First-principles data

PBEsol predicts that VCuAl2 (P4/mmm) (on the lattice of VPtAl2) has a mean density of states in a window of roughly ±0.2 eV centred on EF of 0.463 states/eV per atom, a mean carrier speed at the Fermi energy of 3.571 10⁵ m/s, an orientationally averaged unscreened plasma frequency of 3.974 eV, a free-carrier plasma energy in the ab plane of 3.809 eV, a c-axis unscreened plasma energy of 4.285 eV and a ρ × λ (directional average) of 16.56 10⁻¹⁶ Ω m².